With r2SCAN, we obtain for NaCu4As3O12 (space group C2/c) an n-type DOS effective mass of 10 m_0, an effective conduction band density of states (300 K) of 8.1e+20 per cm³, an E(next same-spin CB) − E(lowest CB) of 0.00 eV, an effective mass of a hole (m*h) of 5.2 m_0, a hole density-of-states effective mass of 4.9 m_0 and a hole effective density of states (Nv) at 300 K of 2.7e+20 per cm³.
Calculations on MoNbSr2O6 (space group Fm-3m) with r²SCAN+U yield an n-type DOS effective mass of 1.6 m_0, an effective conduction band density of states (300 K) of 4.8e+19 per cm³, an E(next same-spin CB) − E(lowest CB) of 0.80 eV, an effective mass of a hole (m*h) of 1.5 m_0, a hole density-of-states effective mass of 3.0 m_0 and a hole effective density of states (Nv) at 300 K of 1.3e+20 per cm³.
With r²SCAN+rVV10, we obtain for Ba2SiSe4 (space group Pnma) an n-type DOS effective mass of 0.83 m_0, an effective conduction band density of states (300 K) of 1.9e+19 per cm³, an energy separation to the next conduction band of 0.14 eV, an effective mass of a hole (m*h) of 1.1 m_0, a hole density-of-states effective mass of 4.0 m_0 and a hole effective density of states (Nv) at 300 K of 2e+20 per cm³.
With r2SCAN, we obtain for zirconolite (Ti2ZrCaO7) (space group C2/c) an n-type DOS effective mass of 8.4 m_0, an effective conduction band density of states (300 K) of 6.2e+20 per cm³, an energy separation to the next conduction band of 0.00 eV, an effective mass of a hole (m*h) of 3.0 m_0, a hole density-of-states effective mass of 2.4 m_0 and a hole effective density of states (Nv) at 300 K of 9.6e+19 per cm³.
With r²SCAN+rVV10, we obtain for K4Na2AsP (space group P-6m2) an n-type DOS effective mass of 0.17 m_0, an effective conduction band density of states (300 K) of 1.7e+18 per cm³, an energy separation to the next conduction band of 2.14 eV, an effective mass of a hole (m*h) of 2.8 m_0, a hole density-of-states effective mass of 4.3 m_0 and a hole effective density of states (Nv) at 300 K of 2.2e+20 per cm³.
With r²SCAN+U, we obtain for columbite-type NiV2O6 (space group Pbcn) an n-type DOS effective mass of 3.2 m_0, an effective conduction band density of states (300 K) of 1.4e+20 per cm³, an E(next same-spin CB) − E(lowest CB) of 0.00 eV, an E_CBM(opposite spin) − E_CBM of 0.08 eV, an effective mass of a hole (m*h) of 3.1 m_0 and a hole density-of-states effective mass of 4.9 m_0.
With r²SCAN+rVV10, we obtain for PdCd2Cl8 (space group C2/m) an n-type DOS effective mass of 10 m_0, an effective conduction band density of states (300 K) of 8.4e+20 per cm³, an energy separation to the next conduction band of 0.07 eV, an effective mass of a hole (m*h) of 5.1 m_0, a hole density-of-states effective mass of 10 m_0 and a hole effective density of states (Nv) at 300 K of 8.2e+20 per cm³.
Calculations on Nb3NpRb2O12 (space group R-3m) with r2SCAN yield an n-type DOS effective mass of 38 m_0, an effective conduction band density of states (300 K) of 6e+21 per cm³, an energy separation to the next conduction band of 0.47 eV, an effective mass of a hole (m*h) of 2.9 m_0, a hole density-of-states effective mass of 6.0 m_0 and a hole effective density of states (Nv) at 300 K of 3.7e+20 per cm³.
With r2SCAN, we obtain for Gd2O2CN2 (space group P-3m1) an n-type DOS effective mass of 9.5 m_0, an effective conduction band density of states (300 K) of 7.3e+20 per cm³, an E(next same-spin CB) − E(lowest CB) of 0.06 eV, an effective mass of a hole (m*h) of 3.1 m_0, a hole density-of-states effective mass of 7.2 m_0 and a hole effective density of states (Nv) at 300 K of 4.8e+20 per cm³.
Calculations on OsVLiSi (space group F-43m) with r2SCAN yield an n-type DOS effective mass of 1.1 m_0, an effective conduction band density of states (300 K) of 2.9e+19 per cm³, an energy separation to the next conduction band of 1.08 eV, an effective mass of a hole (m*h) of 0.65 m_0, a hole density-of-states effective mass of 2.7 m_0 and a hole effective density of states (Nv) at 300 K of 1.1e+20 per cm³.
With r2SCAN, we obtain for AlV3 (space group Fm-3m) an n-type DOS effective mass of 2.5 m_0, an effective conduction band density of states (300 K) of 1e+20 per cm³, an E(next same-spin CB) − E(lowest CB) of 0.67 eV, an effective mass of a hole (m*h) of 0.71 m_0, a hole density-of-states effective mass of 4.2 m_0 and a hole effective density of states (Nv) at 300 K of 2.2e+20 per cm³.
With r²SCAN+rVV10, we obtain for C17H15BrO4 (space group P-1) an n-type DOS effective mass of 10 m_0, an effective conduction band density of states (300 K) of 8.2e+20 per cm³, an energy separation to the next conduction band of 0.03 eV, an effective mass of a hole (m*h) of 8.4 m_0, a hole density-of-states effective mass of 7.3 m_0 and a hole effective density of states (Nv) at 300 K of 5e+20 per cm³.